First-principles data

Q: What does DD-r2SCANH give for Li2BeSnSe4 (I-4, tetragonal) (at a pressure of 1.5 GPa)?
A: The theoretical E_g^dir is 3.331 eV.

Q: What does r²SCAN give for ordered Si0.5Ge0.125Sn0.375 (P3m1, trigonal) (+1.6% equibiaxial strain in (0001), other strain components zero)?
A: The density of states within about 0.2 eV of the Fermi energy is 0.025 states/eV per atom, the strain energy per atom is 6.463 meV/atom and the mean in-plane stress σ_∥ (positive = tensile) is 2.503 GPa.

Task: estimate the revTPSS result for Sr3Ta2O8 (R-3m, rhombohedral) (-1% strain applied along the [1-100] axis) (remark: doubtful: the cells may differ in a second way, such as a distortion that only some of them made, so their differences needn't come from the stated change).
Answer: theoretical VBM–CBM gap 4.3 eV

Q: What does AM05 give for SrPt3B (P4mm, tetragonal) (same cell size and shape as CaPt3B)?
A: The density of states within about 0.2 eV of the Fermi energy is 0.342 states/eV per atom.

Task: estimate the MACE-MPA-0 (machine-learned potential) result for ZrAgGe (I4/mmm, tetragonal).
Answer: formation energy per atom -0.5 eV atom⁻¹

Task: estimate the TASK result for Ge2Si7C (R3m).
Answer: theoretical VBM–CBM gap 0.0 eV

Q: What does Stillinger-Weber (force field) give for ordered ZnS0.625Se0.25Te0.125 (P3m1, trigonal) ((0001) in-plane biaxial strain of -0.75%)?
A: The strain energy per atom is 1.319 meV/atom and the mean in-plane stress σ_∥ (positive = tensile) is -1.280 GPa.

Q: What does PBEsol give for CrPt6Pb (P4/mmm, tetragonal)?
A: The formation energy per atom is -0.1 eV atom⁻¹.

Task: estimate the r²SCAN result for BC2V6 (R-3, rhombohedral) (+1% equibiaxial strain in (0001), other strain components zero).
Answer: density of states within about 0.2 eV of the Fermi energy 0.745 states/eV per atom and mean in-plane stress σ_∥ (positive = tensile) 5.426 GPa

Q: What does WC give for VCo2 (Immm, orthorhombic) (same cell size and shape as VPt2) (remark: doubtful)?
A: The magnetization M is 0.7 μB per atom.

Task: estimate the LDA result for Tl2CuMnCl6 (C2/m, monoclinic) (spiral magnetic structure, 120° turn angle).
Answer: magnetization M 0.0 μB per atom

Q: What does LDA give for rhombohedral selenium (R-3, rhombohedral) (at a pressure of 1.5 GPa)?
A: The m_e* is 0.34 m_0.

Q: What does PBEsol give for CsNa2VSe4 (I-42m, tetragonal)?
A: The V/N is 31 A^3/atom.

Q: What does HSEsol give for TlSiP (R3m, rhombohedral)?
A: The theoretical E_g^dir is 0.497 eV and the harmonic average of the effective mass of holes over crystal directions is 0.115 m_0.

Q: What does MS-PBEl give for Nb6MoRu (Pmmm, orthorhombic)?
A: The theoretical VBM–CBM gap is 0.0 eV.

Q: What does MS1 give for AgSn (Cmmm, orthorhombic)?
A: The V/N is 23 A^3/atom.